DFT results

CoIr3Sb4Te4 in R3
functional: r2SCAN+rVV10
theoretical smallest direct gap: 1.021 eV

Ni3In in P63/mmc, -2.4% uniaxial strain along [1-100]
functional: WC
density of states N(E) averaged over approximately E_F ± 0.2 eV: 1.121 states/eV per atom
spin polarization ratio near the Fermi energy: -39.23 %
maximum site-projected spin moment: 0.199 μ_B

Ti6In2P in No. 189
functional: r2SCAN
ρ: 5.747 g/cc
mean nearest-neighbour distance: 2.606 angstrom
a-axis lattice constant: 7.241 angstrom
lattice parameter c: 3.486 angstrom
average of the 9 shortest interatomic distances from the In site: 2.863 angstrom

RuPt5 in No. 65
functional: MACE-MPA-0 (machine-learned potential)
wavenumber of the lowest-lying optical phonon at the Brillouin zone centre (negative if imaginary): 94.87 cm^-1

γ-tungsten(VI) oxide, +3% uniaxial deformation along [010], cell otherwise fixed
functional: PET-MAD-S 1.6 (machine-learned potential)
remark: without LO-TO splitting
highest-frequency Γ mode without LO–TO splitting: 1031 cm^-1

InAlS3 in No. 36
functional: HSE06+D3(BJ)
remark: without LO-TO splitting
highest-frequency Γ mode without LO–TO splitting: 500 cm^-1

K2HOCl in No. 11, +1% [001] uniaxial strain
functional: PBEsol+D3
theoretical band-gap energy: 3.95 eV

CaZn2Al2 in No. 69
functional: PBEsol
density of states N(E) averaged over approximately E_F ± 0.4 eV: 0.354 states/eV per atom

Al3B2P5 in No. 44
functional: HISS
theoretical band-gap energy: 1.58 eV

Mg2CdZnTe4 in No. 160
functional: PBEsol
single-crystal elastic constant C13: 27.16 GPa
single-crystal elastic constant C33: 68.35 GPa
single-crystal elastic constant C44: 11.66 GPa
isotropic Poisson ratio (VRH): 0.343
aggregate compressional wave velocity V_P: 3.513 km s⁻¹
transverse elastic wave velocity in the polycrystal: 1.716 km s⁻¹

Cu2ZnGeSe3Te in No. 8
functional: SCAN
remark: doubtful: it includes the strain energy of another functional's geometry
E_f: -0.33 eV atom⁻¹

Ti2TaSi3 in No. 10
functional: r2SCAN
E_f: -0.38 eV atom⁻¹